Ag2SbGaTe4 in #5
functional: PET-OMat-S (machine-learned potential)
Hill-averaged shear modulus GH: 6.04 GPa
VRH Young's modulus: 17.17 GPa
VRH Poisson's ratio: 0.422
longitudinal sound speed in the polycrystalline material: 2.861 km s⁻¹
speed of sound (shear waves, polycrystal): 1.052 km s⁻¹
θD from the mean sound velocity: 108.8 K

Mn3Fe3Pt2Ni4 in P2/m
functional: SevenNet-l3i5 (machine-learned potential)
remark: doubtful: it relaxed to a cell whose proportions differ from the given one's by over 8%
Hill-averaged shear modulus GH: 81.90 GPa
VRH Young's modulus: 220.2 GPa
VRH Poisson's ratio: 0.344
longitudinal sound speed in the polycrystalline material: 5.642 km s⁻¹
speed of sound (shear waves, polycrystal): 2.750 km s⁻¹
θD from the mean sound velocity: 399.2 K

Rb3TcH6 in #225
functional: r2SCAN
Hill-averaged shear modulus GH: 14.38 GPa
VRH Young's modulus: 35.91 GPa
C11: 50.86 GPa
C12: 10.28 GPa
C44: 11.39 GPa
VRH Poisson's ratio: 0.249

MoOs3 in #59
functional: MACE-MPA-0 (machine-learned potential)
Hill-averaged shear modulus GH: 218.5 GPa
VRH Young's modulus: 544.1 GPa
VRH Poisson's ratio: 0.245
longitudinal sound speed in the polycrystalline material: 5.875 km s⁻¹
speed of sound (shear waves, polycrystal): 3.414 km s⁻¹
θD from the mean sound velocity: 459.7 K

TlNiInF6 in P312
functional: PBEsol
Hill-averaged shear modulus GH: 12.95 GPa
VRH Young's modulus: 34.78 GPa
C11: 73.71 GPa
C12: 42.68 GPa
C13: 25.73 GPa
C33: 34.61 GPa

Hf2MnCdC in P4/mmm
functional: SevenNet-l3i5 (machine-learned potential)
Hill-averaged shear modulus GH: 47.95 GPa
VRH Young's modulus: 127.7 GPa
C11: 250.7 GPa
C12: 64.02 GPa
C13: 87.04 GPa
C33: 170.2 GPa

Li2MgCdSb2 in #115, on the lattice of Li2MgCdBi2
functional: MACE-MPA-0+D3(BJ) (machine-learned potential)
Hill-averaged shear modulus GH: 11.86 GPa
VRH Young's modulus: 31.34 GPa
C11: 45.26 GPa
C12: 20.27 GPa
C13: 22.30 GPa
C33: 43.26 GPa

CdZn3Se4 in I-42m
functional: Stillinger-Weber (force field)
Hill-averaged shear modulus GH: 29.51 GPa
VRH Young's modulus: 76.72 GPa
C11: 97.83 GPa
C12: 50.00 GPa
C13: 46.51 GPa
C33: 93.72 GPa

In2MoO6 in #121
functional: PBEsol
Hill-averaged shear modulus GH: 46.61 GPa
VRH Young's modulus: 126.4 GPa
C11: 180.3 GPa
C12: 138.9 GPa
C13: 109.9 GPa

Pb2HgS2Te in Cm
functional: PET-MAD-S 1.6 (machine-learned potential)
Hill-averaged shear modulus GH: 10.03 GPa
VRH Young's modulus: 25.91 GPa
VRH Poisson's ratio: 0.292
longitudinal sound speed in the polycrystalline material: 2.156 km s⁻¹
speed of sound (shear waves, polycrystal): 1.169 km s⁻¹
θD from the mean sound velocity: 124.4 K

TiMoN2 in P63/mmc
functional: PET-OMat-S (machine-learned potential)
Hill-averaged shear modulus GH: 191.2 GPa
VRH Young's modulus: 475.9 GPa
C11: 538.0 GPa
C12: 180.1 GPa
C13: 188.7 GPa
C33: 608.1 GPa

Zr6InSi in #187
functional: PET-OMAD-S (machine-learned potential)
Hill-averaged shear modulus GH: 32.25 GPa
VRH Young's modulus: 88.03 GPa
C11: 142.4 GPa
C12: 109.4 GPa
C13: 71.75 GPa
C33: 186.9 GPa

ScPtCuAl in #216
functional: PET-OMat-S (machine-learned potential)
Hill-averaged shear modulus GH: 24.37 GPa
VRH Young's modulus: 68.88 GPa
C11: 150.5 GPa
C12: 122.6 GPa
C44: 35.36 GPa
VRH Poisson's ratio: 0.413

Zr4CuNi in #97
functional: PET-OMat-S (machine-learned potential)
Hill-averaged shear modulus GH: 16.58 GPa
VRH Young's modulus: 47.44 GPa
C11: 149.8 GPa
C12: 110.7 GPa
C13: 91.08 GPa
C33: 144.3 GPa

Cd2InTaO6 in #146
functional: PET-OMat-S (machine-learned potential)
Hill-averaged shear modulus GH: 60.85 GPa
VRH Young's modulus: 161.0 GPa
C11: 263.2 GPa
C12: 133.5 GPa
C13: 105.7 GPa
C33: 181.2 GPa

BeCd3S2Te2 in R3m
functional: MACE-MPA-0 (machine-learned potential)
Hill-averaged shear modulus GH: 15.97 GPa
VRH Young's modulus: 43.03 GPa
C11: 68.40 GPa
C12: 31.94 GPa
C13: 33.35 GPa
C33: 93.47 GPa